DFT results

* reaction Mo(N(CH3)2)4* + H* → Mo(N(CH3)2)3* + HN(CH3)2* on Si-terminated hexagonal MoSi2(10-11): harmonic transition-state theory on r²SCAN+rVV10//rev-vdW-DF2 (remark: the same calculation in rev-vdW-DF2 missed its lab check on barriers; only an estimate, as no saddle converged; further bonds break past the saddle) common logarithm of the rate constant of the forward reaction in s⁻¹ per site, at 200 °C and unit coverages 2.4, common logarithm of the rate constant of the forward reaction in s⁻¹ per site, at 300 °C and unit coverages 4.7, common logarithm of the rate constant of the forward reaction in s⁻¹ per site, at 400 °C and unit coverages 6.3, 300 °C reverse rate constant per site at unit coverages, log10(k/s⁻¹) -7.9
* surface reaction PCH3_ads → CH3_ads + P_ads on single-crystal Cu(111): harmonic transition-state theory on optB88-vdW//rev-vdW-DF2 (remark: the same calculation in rev-vdW-DF2 missed its lab check on barriers) log10 of the forward rate coefficient in s⁻¹ at 200 °C 0.0, log10 of the forward rate coefficient in s⁻¹ at 300 °C 2.3, log10 of the forward rate coefficient in s⁻¹ at 400 °C 3.8, 300 °C reverse rate constant per site at unit coverages, log10(k/s⁻¹) 8.1
* dissociation of adsorbed AlH(CH3)2 into Al(CH3)2* and H* on the Al/Ni-terminated (110) surface of NiAl at a Cp precoverage of 3.7 nm⁻², A = 1.64 nm²: harmonic transition-state theory on rev-vdW-DF2 (remark: this method missed its lab check on clean surfaces' barriers; the layer rearranges into a higher form than its reference, and a lower one may exist) log10 of the forward rate coefficient in s⁻¹ at 200 °C 10.3, log10 of the forward rate coefficient in s⁻¹ at 300 °C 10.9, log10 of the forward rate coefficient in s⁻¹ at 400 °C 11.3
* the reaction CoCp(CO)2* → Co(CO)2* + (Cp)* on Si-terminated CoSi2(111) precovered with 2.7 N(CH3)2 per nm², 1.49 nm² cell: harmonic transition-state theory on rev-vdW-DF2 (remark: this method missed its lab check on clean surfaces' barriers; a lower path may have been missed; the saddle is mainly another motion than the bond's breaking; may be too fast, as any rise to the separated fragments isn't counted; DFT didn't follow the whole path) log10 of the forward rate coefficient in s⁻¹ at 200 °C 3.4, log10 of the forward rate coefficient in s⁻¹ at 300 °C 5.2, log10 of the forward rate coefficient in s⁻¹ at 400 °C 6.5, log10 of the reactive sticking coefficient at 300 °C, neglecting site blocking by the layer -2.9
* reaction Ta(N(CH3)2)5(NH)* + H* → Ta(N(CH3)2)4(NH)* + HN(CH3)2* on N-terminated ε-TaN(10-11): harmonic transition-state theory on RPBE//rev-vdW-DF2 common logarithm of the rate constant of the forward reaction in s⁻¹ per site, at 200 °C and unit coverages -3.9, common logarithm of the rate constant of the forward reaction in s⁻¹ per site, at 300 °C and unit coverages -0.8, common logarithm of the rate constant of the forward reaction in s⁻¹ per site, at 400 °C and unit coverages 1.4, 300 °C reverse rate constant per site at unit coverages, log10(k/s⁻¹) -23.2
* decomposition of adsorbed Hf(NH)F3 to adsorbed HfF3 and adsorbed NH on Hf/N-terminated HfN(100): harmonic transition-state theory on RPBE//rev-vdW-DF2 log10 of the forward rate coefficient in s⁻¹ at 200 °C -8.5, log10 of the forward rate coefficient in s⁻¹ at 300 °C -4.6, log10 of the forward rate coefficient in s⁻¹ at 400 °C -1.8, 300 °C reverse rate constant per site at unit coverages, log10(k/s⁻¹) 6.9
* surface step CH2CHCCCHCHC* + O* → CHCHCCCHCHC* + OH* on the (100) face of iridium: harmonic transition-state theory on optB88-vdW//rev-vdW-DF2 (remark: the same calculation in rev-vdW-DF2 missed its lab check on barriers) common logarithm of the rate constant of the forward reaction in s⁻¹ per site, at 200 °C and unit coverages 1.7, common logarithm of the rate constant of the forward reaction in s⁻¹ per site, at 300 °C and unit coverages 3.6, common logarithm of the rate constant of the forward reaction in s⁻¹ per site, at 400 °C and unit coverages 5.0, 300 °C reverse rate constant per site at unit coverages, log10(k/s⁻¹) 1.4
* splitting of Zr(CH3O)(CH3)* into Zr(CH3)* and CH3O* on the silicon-terminated (021) face of ZrSi2 (c the shortest axis, b the longest): harmonic transition-state theory on optB88-vdW//rev-vdW-DF2 (remark: the same calculation in rev-vdW-DF2 missed its lab check on barriers; the barrier may be too low, as DFT didn't follow the whole path) log10 of the forward rate coefficient in s⁻¹ at 200 °C 3.3, log10 of the forward rate coefficient in s⁻¹ at 300 °C 5.0, log10 of the forward rate coefficient in s⁻¹ at 400 °C 6.2, 300 °C reverse rate constant per site at unit coverages, log10(k/s⁻¹) 5.5
* CH2N* → HCN* + H* on θ-CuAl2(101) (Al/Cu-terminated): harmonic transition-state theory on r²SCAN+rVV10//rev-vdW-DF2 (remark: the same calculation in rev-vdW-DF2 missed its lab check on barriers) log10 of the forward rate coefficient in s⁻¹ at 200 °C 2.0, log10 of the forward rate coefficient in s⁻¹ at 300 °C 4.0, log10 of the forward rate coefficient in s⁻¹ at 400 °C 5.4, 300 °C reverse rate constant per site at unit coverages, log10(k/s⁻¹) 6.3
* the reaction Pt(CH3)2(Cp)* → Pt(CH3)2* + (Cp)* on Si-terminated PtSi(011) (axes b < a < c): harmonic transition-state theory on optB88-vdW//rev-vdW-DF2 (remark: the same calculation in rev-vdW-DF2 missed its lab check on barriers; the barrier may be too low, as DFT didn't follow the whole path) log10 of the forward rate coefficient in s⁻¹ at 200 °C 10.2, log10 of the forward rate coefficient in s⁻¹ at 300 °C 10.7, log10 of the forward rate coefficient in s⁻¹ at 400 °C 11.1
* the reaction Al(CH3)2Cl* → Al(CH3)2* + Cl* on Al/Sc-terminated Al3Sc(111) precovered with 10.3 Sc per nm², 1.16 nm² cell: harmonic transition-state theory on rev-vdW-DF2 (remark: this method missed its lab check on clean surfaces' barriers; the surface itself rearranges; the program warned about an electronic state; an adsorbed state may be short-lived; it may split as it lands; no saddle was found on the path; may be too fast, as any rise to the separated fragments isn't counted) log10 of the forward rate coefficient in s⁻¹ at 200 °C 12.3, log10 of the forward rate coefficient in s⁻¹ at 300 °C 12.7, log10 of the forward rate coefficient in s⁻¹ at 400 °C 12.9
* Al(CH3)2Cl* + ZrI4* → Al(CH3)2ClI* + ZrI3* on the Al-terminated (110) surface of D0₂₃ ZrAl3: harmonic transition-state theory on rev-vdW-DF2 (remark: this method missed its lab check on barriers; only an estimate, as no saddle converged) common logarithm of the rate constant of the forward reaction in s⁻¹ per site, at 200 °C and unit coverages 2.1, common logarithm of the rate constant of the forward reaction in s⁻¹ per site, at 300 °C and unit coverages 4.1, common logarithm of the rate constant of the forward reaction in s⁻¹ per site, at 400 °C and unit coverages 5.5, 300 °C reverse rate constant per site at unit coverages, log10(k/s⁻¹) 8.6